Computed values

* FeVO$_{4}$ (Cmcm), +2.25% shear strain between [001] and [010]: PET-OMat-S (machine-learned potential) (remark: not the ground state) strain energy E$_{s}$ 1.086 meV atom⁻¹, tangential stress 1.274 GPa
* KScHf2O6 (C2/m): MACE-MPA-0 (machine-learned potential) modulus of rigidity (Hill average) 44.15 GPa, Young's modulus E in the Hill approximation 114.3 GPa, isotropic Poisson ratio (VRH) 0.294, longitudinal wave velocity of the polycrystalline aggregate 5.239 km/s, isotropic aggregate V$_{S}$ 2.828 km/s, Debye temperature Θ$_{D}$ from the average sound velocity 371.7 K
* TiMoN$_{2}$O$_{2}$ (C2/m), +1% biaxial strain in the (010) plane: HSE computed direct band gap 2.639 eV
* TaNbCo$_{4}$ (F$\bar{4}$3m): MACE-MPA-0 (machine-learned potential) K$_{0}$ 240 GPa
* W$_{4}$STe$_{7}$ (Cm): LDA (remark: doubtful: it includes the strain energy of another functional's geometry) ΔE$_{f}$ -0.2 eV per atom
* MoRe$_{3}$S$_{4}$Te$_{4}$ (R3m), -3% biaxial strain in the (0001) plane: LDA+SOC density of electronic states g(E) within roughly 0.4 eV on either side of the Fermi level 0.229 states/eV per atom
* Mg$_{5}$ZnSe$_{6}$ (P4/mmm): MACE-MPA-0 (machine-learned potential) average volume per atom 21 Å³ per atom
* Co$_{3}$Ag$_{3}$Sb$_{2}$ (P4mm): r²SCAN density of electronic states g(E) within roughly 0.2 eV on either side of the Fermi level 0.540 states/eV per atom, spin polarisation near the Fermi level -54.11 %, highest spin moment of any atom 2.047 μB
* Na$_{2}$NiO$_{6}$ (R$\bar{3}$): PET-OMat-S (machine-learned potential) (remark: doubtful: it relaxed to a cell whose proportions differ from the given one's by over 8%) average volume per atom 12 Å³ per atom
* ScGe$_{2}$SbTe$_{5}$ (P3m1), +0.8% uniaxial strain along [1-100]: LDA strain energy E$_{s}$ 0.405 meV atom⁻¹, uniaxial stress (+ tensile, − compressive) 0.561 GPa
* Cd$_{3}$Hg$_{3}$Zn$_{2}$Se$_{8}$ (Cmm2), +0.8% biaxial strain in the (001) plane: HSE computed bandgap 1.0 eV
* cubic SrTiO$_{3}$, -4.5% biaxial strain in the (111) plane, other dimensions held: PET-MAD-S 1.6 (machine-learned potential) strain energy E$_{s}$ 72.61 meV atom⁻¹, direction-averaged in-plane stress σ$_{ip}$ (positive for tension) -24.25 GPa
* ZnSiN$_{2}$ (P2$_{1}$/c), -1.5% biaxial strain in the (001) plane, other dimensions held: GGA-PBE strain energy E$_{s}$ 6.948 meV atom⁻¹, direction-averaged in-plane stress σ$_{ip}$ (positive for tension) -6.188 GPa
* Gd$_{2}$Pt$_{3}$Ge$_{2}$ (Pbam): PBE+U average volume per atom 19 Å³ per atom
* GaTeCl, sheet: PET-MAD-S 1.6 (machine-learned potential) ΔE$_{f}$ -0.9 eV per atom
* KLiCrCl$_{6}$ (F$\bar{4}$3m): GGA-PBEsol density 2.499 g/cm³, mean distance to the closest neighbouring atom 2.500 Å, cell parameter a 9.382 Å, mean bond length between the Cr site and its 6 nearest neighbours 2.266 Å